First-principles data

4H-SiC (space group P63mc), Zn on Si's site, 4H polytype, charge -1, spin 1/2, on the hexagonal site of Si, about Cs symmetry, nucleus: C with 3 Si at 1.85 to 1.86 Å and 1 Zn at 2.17 Å, with the most spin / r2SCAN on HSE06 geometries (remark: in a test radical the isotropic part was over 25% off the all-electron value) / isotropic ¹³C hyperfine coupling constant 78.3 MHz / dipolar ¹³C hyperfine coupling constant T (A∥ = a_iso + 2T) 43.5 MHz